DFT results

Calculations on a surface F atom (bonded to Hf; 0.5 Å below the adsorbate-free surface's top heavy atom) beside intact adsorbed CF3COOH on monoclinic HfO<sub>2</sub>(-111) fluorinated to 18.3 F atoms/nm² (surface coverage 0.76 nm⁻²) with PBEsol ΔSCF on r2SCAN+rVV10 geometries (remark: its lab check passed, but had no case like this; the surface is metastable, as it has a lower form; a bond of the surface opens) yield a F 1s binding energy (referenced to the vacuum level of the adsorbate-free surface, calibrated to one measured line) of 691.06 eV.